Simulation summary

- amorphous form of In2O3, O atom (bonded to 3 In; 3.06 Å from the defect) at an O vacancy holding one H (charge +1; as H on metal; the missing O was bonded to 4 In; nearest metals In at 2.3 Å, In at 2.4 Å, In at 2.5 Å, In at 2.6 Å and In at 3.5 Å): r2SCAN meta-GGA (remark: not checked against measurements; a learned potential made the glass; without the cell's charged background, about 0.2 eV higher per unit of positive charge; with the core hole its sign may differ) initial-state O 1s binding energy relative to the average for oxygen in the defect-free film -0.28 eV, defect-induced initial-state shift in the O 1s binding energy of the same atom -0.06 eV
- amorphous In-Ga-Zn oxide (In:Ga:Zn = 3:2:1), O atom (bonded to 2 In, 1 Ga and 1 Zn; to 3 In and 1 Ga without the defect; 2.39 Å from the defect) at interstitial H (charge -1; as H on metal; nearest metals In at 1.9 Å, In at 2.2 Å, In at 2.7 Å, In at 2.8 Å and Ga at 2.9 Å): r2SCAN meta-GGA (remark: not checked against measurements; a learned potential made the glass; usually not the lowest form at this charge; without the cell's charged background, about 0.2 eV higher per unit of positive charge; with the core hole its sign may differ) initial-state O 1s binding energy relative to the average for oxygen in the defect-free film -0.34 eV, defect-induced initial-state shift in the O 1s binding energy of the same atom -0.26 eV